Computed values

- Y2Se3 [C2/c]: hybrid DFT (HSE06) volume 28.8 A^3/atom
- chalcopyrite ZnGeAs2: DFT (r2SCAN) computed largest E_g near the Fermi energy 0.584 eV, computed electronic gap between occupied and empty levels 0.584 eV; vs measured: band gap 1.15 eV (chalcopyrite, 300 K)
- HfGe2Si3N8 [C2/m, no. 12], indium on the silicon site (6-fold site), substituted fraction x = 1/6: DFT (r2SCAN) length of lattice vector a 10.12 Å, b-axis lattice constant 5.872 Å, length of lattice vector c 5.827 Å, mean dopant–neighbour distance over the 6 closest atoms 2.175 Å, change in average atomic volume 4.191 %
- Pb2CoTeO6 [C2/m, no. 12], neutral oxygen monovacancy (site 2 of 2), 30-atom supercell, referenced to the pure elements: DFT (r2SCAN) E_f 2.37 eV